DFT results

Crystal & Symmetry & System & Method & Remark & Result \\
\hline
orthorhombic perovskite SrNbO$_{3}$(100) & - & 8.5 Å thick & r²SCAN & - & mean nearest-neighbour distance 2.077 angstrom; slab thickness d between the centres of the outermost atoms 7.640 angstrom; shortest nearest-neighbor distance 1.845 angstrom \\
tetragonal Sc-Zr-Zn compound ScZr$_{2}$Zn$_{3}$(101) & P4/mmm & 12.4 Å thick & r²SCAN & - & mean nearest-neighbour distance 2.817 angstrom; slab thickness d between the centres of the outermost atoms 11.41 angstrom; shortest nearest-neighbor distance 2.747 angstrom \\
tetragonal Ti-Co-Al compound TiCo$_{2}$Al$_{3}$ & P4/mmm & Ge replacing Al (8-fold site), sublattice concentration 1/12 & vdW-DF3-opt2 & - & D(E) averaged from about 0.4 eV below to about 0.4 eV above E$_{F}$ 0.629 states/eV per atom \\
barium fluorotitanate & - & (11$\bar{2}$0) slab, thickness ~7 Å, Br replacing the outermost F atoms & HSE06 & - & computed band-gap energy 3.23 eV \\
orthorhombic thallium copper hafnium sulfide (TlCuHfS$_{3}$) & Cmcm & Zr replacing Hf, sublattice concentration 1/6 & CAM-B3LYP & - & computed maximum gap around the Fermi energy 4.313 eV; computed HOMO-LUMO energy gap ΔE$_{HL}$ 4.313 eV \\
monoclinic niobium titanium carbide (NbTi$_{5}$C$_{6}$) & P2/m & O replacing C (site 2 of 4), sublattice concentration 1/24 & MACE-MPA-0 (machine-learned potential) & - & ΔE$_{sub}$ -3.77 eV \\
Y6In2N & Fm-3m & (111) surface, 11.1 Å film & PET-OMat-S (machine-learned potential) & - & surface energy γ 0.88 J m⁻² \\
monoclinic barium vanadium oxide (Ba$_{2}$V$_{3}$O$_{9}$) & P2$_{1}$ & Y replacing vanadium (site 1 of 3), sublattice concentration 1/6 & r²SCAN & - & total spin magnetic moment of the cell 0.000 μ_B \\
orthorhombic cesium manganese tin telluride (Cs$_{2}$MnSnTe$_{4}$) & Fddd & (001) slab, 19.0 Å thick & r²SCAN & - & largest atomic spin magnetic moment 4.203 μ_B \\
tetragonal aluminum orthoniobate & I4$_{1}$md & Hg replacing Al, sublattice concentration 1/6 & r²SCAN & doubtful: a missing or small moment may come from starting with too little spin, or none & ΔE$_{sub}$ 9.59 eV \\
cubic scandium zinc oxide (Sc$_{3}$ZnO) & Pm$\bar{3}$m & - & SevenNet-l3i5 (machine-learned potential) & - & bulk modulus K 86 GPa \\
monoclinic zirconium titanium telluride (ZrTiTe$_{4}$) & P2/m & Mo replacing Zr, sublattice concentration 1/4 & LDA & - & D(E) averaged from about 0.4 eV below to about 0.4 eV above E$_{F}$ 0.542 states/eV per atom; spin polarisation in the vicinity of the Fermi level 2.99 %; total spin magnetic moment of the cell 1.576 μ_B; largest atomic spin magnetic moment 1.038 μ_B \\
stannite Cu2CdGeSe4 & I-42m & Rh substituting for Cd, 1 in 5 & r²SCAN+D3(BJ) & doubtful: the moment doesn't fit the electron count, so bands are partly filled on this k-mesh & computed HOMO-LUMO energy gap ΔE$_{HL}$ 0.000 eV \\
hexagonal tantalum nickel germanide (Ta$_{2}$Ni$_{3}$Ge) & P6$_{3}$/mmc & (10$\bar{1}$0) slab, 4.2 Å thick & HSE12 & doubtful: it includes the strain energy of another functional's geometry & surface energy γ 2.56 J m⁻² \\
orthorhombic barium chromate(VI) & Cmcm & - & PBEsol & - & lowest zone-center optical phonon frequency (negative if imaginary) 21.71 1/cm \\
orthorhombic lanthanum zinc silicide (LaZnSi) & Cmcm & - & HSE06 & - & computed band-gap energy 0.00 eV \\